{"compound": "PtPdIr6Si4", "space_group": "Pm", "method": "r2SCAN meta-GGA", "mean first-shell distance at the Ir site [Å]": 2.731}